Q: What does rVV10 give for a substitutional silver impurity in fcc Cu (substituted fraction x = 1/27)?
A: The density of electronic states g(E) within roughly 0.4 eV on either side of the Fermi level is 0.284 states/eV per atom.

Task: estimate the TPSS result for a HgGeNAs(11-20) slab [P3m1] (3.9 Å thin film).
Answer: ionization potential 5.20 eV

Task: estimate the HSE06@PBE result for a rutile HfO2(100) slab (7.3 Å thin film).
Answer: ionization potential 8.79 eV

Task: estimate the GGA-PBEsol result for the (100) surface of VNbO4 [P-421m] (4.7 Å film).
Answer: workfunction 5.02 eV

Q: What does PET-MAD-S 1.6 (machine-learned potential) give for Ta2WCN2 [Pm]?
A: The V/N is 11.4 A^3/atom.

Q: What does GGA-PBE give for the (11-20) surface of Zr2CSe [R-3m] (5.2 Å film)?
A: The density of electronic states g(E) within roughly 0.2 eV on either side of the Fermi level is 0.435 states/eV per atom.

Task: estimate the PW91 result for a SiAl2(10-10) slab [P-3m1] (22.2 Å thin film).
Answer: calculated band gap 0.00 eV

Q: What does PBE+D3(BJ) give for a nanosheet of WMoTe4 [Pmn2_1] (1L)?
A: The energy of cleavage is 0.57 J/m².

Task: estimate the GGA-PBEsol result for a substitutional phosphorus impurity at the carbon site in NbMo2CN2 [P-6m2] (substituted fraction x = 1/4).
Answer: cell parameter a 2.927 Å, cell parameter along the c axis 8.550 Å, ⟨d⟩ from the doped site to its 6 NNs 2.297 Å and change in cell volume per atom 3.477 %

Q: What does GGA-PBE give for WSiC2 [R3m]?
A: The lowest zone-centre optic mode frequency (negative when imaginary) is 136.2 cm⁻¹.

Task: estimate the GGA-PBE result for a (10-10) film of LiAg (about 8 Å thick).
Answer: density of electronic states g(E) within roughly 0.2 eV on either side of the Fermi level 0.316 states/eV per atom

Task: estimate the HSE06@PBE result for a (11-20) slab of CdZnS2 (thickness: approx. 8 Å, indexing: ordered cell, substitution: Te for outermost S).
Answer: conduction band minimum below the vacuum level 3.34 eV

Q: What does GGA-PBE give for a neutral copper vacancy in SnCuPF [P4/mmm] (supercell of 32 atoms)?
A: The density of electronic states g(E) within roughly 0.4 eV on either side of the Fermi level is 0.173 states/eV per atom.

Task: estimate the MACE-MPA-0 (machine-learned potential) result for neutral tantalum on the niobium site in TaNbC2 [R-3m] (28-site supercell, all Δμ = 0 relative to the elemental phases).
Answer: defect formation energy -0.19 eV

Q: What does r²SCAN give for CaPd2As2 [I4/mmm]?
A: The V/N is 19.0 A^3/atom.

Task: estimate the GGA-PBE result for a substitutional niobium impurity at the hafnium site in Li2HfWO6 [R3] (substituted fraction x = 1/4).
Answer: cell parameter a 5.204 Å, cell parameter along the c axis 13.91 Å, ⟨d⟩ from the doped site to its 6 NNs 2.017 Å and change in cell volume per atom -0.338 %